First-principles data

Compound; Space group; System; Theory; Remark; Result
monoclinic Cd2 S7 Se1 Zn6; Cm; -; Stillinger-Weber (force field); -; incompressibility 77 GPa
trigonal Cd1 Mg1 S4 Zn2; P3m1; under uniaxial strain of -3% in the [0001] direction, other dimensions fixed; GLLB-SC; -; calculated band gap 3.1 eV
cubic O1 Sn1 Sr3; Pm-3m; lattice parameters set to Ca3SnO values; rSCAN; -; density of states within about 0.2 eV of the Fermi energy 0.028 states/eV per atom
monoclinic Co2 Cu2 Ni3; Cm; -1.6% [001] uniaxial strain; PET-OMat-S (machine-learned potential); -; "E_strain 1.319 meV/atom; uniaxial stress σ (positive in tension) -2.329 GPa"
rhombohedral Cd1 Mn1 O6 Ti2; R-3; 0% unlike-species pairs, R-3 ordering; DFT (PBE); not the ground state; net magnetic moment μ 0.5 μ_B/atom
HgZnSeTe; R3m; -; PBE+D3(BJ); -; V/N 29 Å³/atom
hexagonal N6 Nb5; P6_3/mcm; (11-20)-plane biaxial strain: +1%; r2SCAN meta-GGA; -; strain perpendicular to the (11-20) plane -0.651 %
GaAlP2; P3m1; -; DFT (PBEsol); -; V/N 21 Å³/atom